Computed values

- diamond cubic Si [Fd-3m], Pt on Si's site next to interstitial H, charge 0, spin 1/2, about Cs symmetry, nucleus: Si with 3 Si at 2.35 to 2.37 Å and 1 Pt at 2.38 Å, 2.38 Å from the atom with the most spin: PBEsol on HSE06 geometries (remark: the isotropic part lacks core polarization) isotropic ²⁹Si hyperfine coupling a 9.82 MHz, axial ²⁹Si hyperfine coupling b (A∥ = a + 2b) -0.63 MHz